formula & system & theory & remark & result \\
\hline
amorphous InGaO_x (In/Ga = 3/1) & In atom (bonded to 5 O at 2.08 to 2.17 Å), no defects, quench #6 & HSE06 on r2SCAN geometries & such values missed their lab check, which had only other elements; a learned potential made the glass & quadrupole coupling C_Q of ¹¹⁵In 263 MHz \\
amorphous In-Ga-Zn oxide (In:Ga:Zn = 4:1:1) & In atom (neighbours O at 2.16, 2.22, 2.27, 2.32 and 2.49 Å; H at 1.78 Å; nearest metal Zn at 3.15 Å; 1.78 Å from the defect) at two interstitial H from a split H2 (charge 0; as one H on metal and a hydroxyl; the metals nearest to either H are In at 1.8 Å, In at 2.6 Å, In at 2.6 Å, In at 2.6 Å and In at 2.7 Å) & r2SCAN & such values missed their lab check, which had only other elements; a learned potential made the glass & quadrupole coupling C_Q of ¹¹⁵In -352 MHz; field-gradient asymmetry η 0.35 \\
amorphous InGaO_x (In/Ga = 2/1) & In atom (bonded to 5 O; 2.83 Å from the defect) at interstitial H (charge -1; as a hydroxyl; nearest metals In at 2.6 Å, In at 2.6 Å, In at 2.8 Å, In at 2.9 Å and In at 3.3 Å) & HSE06 on r2SCAN geometries & such values missed their lab check, which had only other elements; a learned potential made the glass; metals trap two of the electrons, and in HSE06 such forms are almost never as stable as charge +1 & quadrupole coupling C_Q of ¹¹⁵In 159 MHz \\
amorphous InZnO_x (In/Zn = 5/1) & In atom (bonded to 5 O; to 6 O without the defect; 2.80 Å from the defect) at an O vacancy (charge 0; the missing O was bonded to 3 In; nearest metals In at 1.5 Å, In at 1.9 Å, In at 2.7 Å, In at 2.8 Å and Zn at 2.9 Å) & HSE06 on r2SCAN geometries & such values missed their lab check, which had only other elements; a learned potential made the glass & quadrupole coupling C_Q of ¹¹⁵In -233 MHz \\
amorphous InZnO_x (In/Zn = 2/1) & In atom (bonded to 5 O at 2.03 to 2.22 Å), no defects, quench #3 & HSE06 on r2SCAN geometries & such values missed their lab check, which had only other elements; a learned potential made the glass & quadrupole coupling C_Q of ¹¹⁵In 361 MHz \\
amorphous phase of In-Ga-Zn-O with 3:1:1 cation stoichiometry & In atom (bonded to 5 O; 3.88 Å from the defect) at an O vacancy (charge 0; the missing O was bonded to 2 In and 1 Ga; nearest metals In at 1.4 Å, Ga at 1.8 Å, In at 2.9 Å, In at 3.3 Å and Zn at 3.5 Å) & HSE06 on r2SCAN geometries & such values missed their lab check, which had only other elements; a learned potential made the glass; includes a lasting rearrangement of the glass & quadrupole coupling C_Q of ¹¹⁵In 319 MHz \\
amorphous-phase In$_{2}$O$_{3}$ & In atom (bonded to 6 O at 2.14 to 2.29 Å), no defects, quench #7 & HSE06 on r2SCAN geometries & such values missed their lab check, which had only other elements; a learned potential made the glass & quadrupole coupling C_Q of ¹¹⁵In 202 MHz \\
amorphous In-Ga-Zn oxide (In:Ga:Zn = 3:2:1) & In atom (bonded to 5 O at 2.08 to 2.18 Å), defect-free, quenched sample 6 & HSE06 on r2SCAN geometries & such values missed their lab check, which had only other elements; a learned potential made the glass & quadrupole coupling C_Q of ¹¹⁵In -100 MHz \\
amorphous InGaO_x (In/Ga = 1/2) & In atom (bonded to 6 O; 2.95 Å from the defect) at interstitial H (charge +1; as a hydroxyl; nearest metals Ga at 2.4 Å, In at 2.6 Å, In at 2.7 Å, In at 2.9 Å and Ga at 3.1 Å) & HSE06 on r2SCAN geometries & such values missed their lab check, which had only other elements; a learned potential made the glass; the sign means little, as η is near 1 & quadrupole coupling C_Q of ¹¹⁵In 154 MHz \\
amorphous phase of In-Ga-Zn-O with 2:1:2 cation stoichiometry & In atom (with a share of the trapped electrons; neighbours O at 2.11, 2.13, 2.14 and 2.39 Å; nearest metal Ga at 3.00 Å; 1.9 Å from the defect) at an O vacancy (charge 0; the missing O was bonded to 2 In and 2 Ga; nearest metals In at 1.9 Å, Ga at 2.1 Å, Ga at 2.2 Å, In at 2.4 Å and Zn at 2.9 Å) & LAK on r2SCAN geometries & such values missed their lab check, which had only other elements; a learned potential made the glass; it may ionize in a larger cell & quadrupole coupling C_Q of ¹¹⁵In -78 MHz; field-gradient asymmetry η 0.12 \\
amorphous phase of In-Ga-Zn-O with 2:1:3 cation stoichiometry & In atom (bonded to 5 O; 3.79 Å from the defect) at interstitial H (charge -1; as H on metal; nearest metals Zn at 1.7 Å, In at 1.9 Å, Zn at 2.9 Å, Zn at 3.4 Å and Ga at 3.5 Å) & LAK on r2SCAN geometries & such values missed their lab check, which had only other elements; a learned potential made the glass; usually not the lowest form at this charge; includes a lasting rearrangement of the glass & quadrupole coupling C_Q of ¹¹⁵In -304 MHz \\
amorphous InGaO_x (In/Ga = 1/1) & In atom (bonded to 6 O; to 5 O without the defect; 2.67 Å from the defect) at an O vacancy holding two H (charge +2; as one H on metal and a hydroxyl; the missing O was bonded to 2 In and 2 Ga; nearest metals Ga at 2.0 Å, In at 2.3 Å, Ga at 2.3 Å, In at 3.0 Å and In at 3.3 Å) & LAK on r2SCAN geometries & such values missed their lab check, which had only other elements; a learned potential made the glass & quadrupole coupling C_Q of ¹¹⁵In -345 MHz \\